DFT results

According to MS-PBEl, the (010) face of Ag2Te3 (Immm, #71) (13.0 Å slab) (remark: doubtful) has a vacuum work function of 3.77 eV. According to r²SCAN, the (110) face of NbPd2 (I4/mmm, #139) (11.8 Å slab) has a vacuum work function of 4.71 eV. According to vdW-DF2, the (11-20) face of La2PtSe (P63/mmc, #194) (10.3 Å slab) has a vacuum work function of 3.40 eV. At the r2SCAN+rVV10 level, Bi replacing Sb in a sheet of SbSe2 (1 in every 12 substituted) shows a vacuum work function of 5.48 eV. At the rev-vdW-DF2 level, an isolated sheet of MoReS4 (Pmmn, #59) (layer number N = 1) shows a vacuum work function of 4.75 eV. At the vdW-DF2 level, the (001) face of Sc6Ru5Ag (Immm, #71) (6.7 Å slab) shows a vacuum work function of 4.48 eV. At the HSE06 level, the (100) surface of AuAg (Pmma) (11.9 Å film) (remark: doubtful) shows a vacuum work function of 4.76 eV. At the WC level, a (10-11) film of MgZr2 (about 14 Å thick, with Ca for the outermost Mg) shows a vacuum work function of 2.51 eV. At the HSE06 level, the (100) face of HfRuNiSi2 (I-4m2, #119) (3.8 Å slab) (remark: doubtful) shows a vacuum work function of 4.25 eV. According to r²SCAN, the (11-20) face of CaRu2O6 (P-31m, #162) (7.8 Å slab) has a vacuum work function of 5.14 eV. According to r2SCAN+SOC, the (110) face of Li2MgIn (Fm-3m, #225) (9.4 Å slab) has a vacuum work function of 3.64 eV. According to r²SCAN, the (001) face of TiVSn (I4/mmm, #139) (14.3 Å slab) has a vacuum work function of 4.07 eV.